Task: estimate the DFT-HSE06 result for interstitial H in wurtzite GaN (space group P63mc) (charge 0, spin 1/2, about C3v symmetry, nucleus: N with 4 Ga at 1.94 to 1.95 Å, 5.18 Å from the atom with the most spin, mean of 3 alike) (remark: this charge is never the stable one).
Answer: smallest-magnitude principal value of the ¹⁴N hyperfine tensor 1.73 MHz, nitrogen-14 hyperfine interaction tensor eigenvalue with the middle absolute value 1.75 MHz, principal ¹⁴N hyperfine coupling constant of largest magnitude 2.74 MHz and core contribution to A_iso(¹⁴N) -0.28 MHz

Task: estimate the r2SCAN with semicore states result for an O atom (bonded to 2 In and 2 Zn at 2.04 to 2.18 Å) in amorphous In-Ga-Zn oxide (In:Ga:Zn = 4:2:3) (defect-free, quenched sample 5) (remark: such values missed their lab check; a learned potential made the glass).
Answer: oxygen-17 quadrupolar coupling C_Q 2.48 MHz